Calculated properties

[PBE] scandium iron antimonide Sc6FeSb (P21/m): net moment = 0.00 μB per atom
[r2SCAN] Mg2SbN3 (Cm): density = 4.26 g/cm³, energy above competing phases = 62 meV/atom, cohesive energy = 3.86 eV/atom
[r2SCAN+rVV10] CuCo2O4 (Imma) (remark: the magnetic order is undecided): net moment = 0.00 μB per atom
[r2SCAN] Rb2SnO2F2 (I4/mmm): theoretical band gap = 1.61 eV
[r2SCAN+U] cesium cobalt iron oxide Cs4CoFe3O8 (P1): largest atomic moment = 3.67 μB, magnetisation = 0.04 T, lead of parallel spins over the best other order = -350 meV per magnetic atom
[r2SCAN] GdAsS (Pnma): largest atomic moment = 6.99 μB, magnetisation = 0.00 T, size of the spin polarisation at Fermi level = 0.0 %, lead of parallel spins over the best other order = -6 meV per magnetic atom
[HSE06] rubidium lanthanum fluoride RbLaF4 (Pnma): theoretical band gap = 9.03 eV
[r2SCAN] CsLuS2 (R-3m): volume = 27.8 Å³ per atom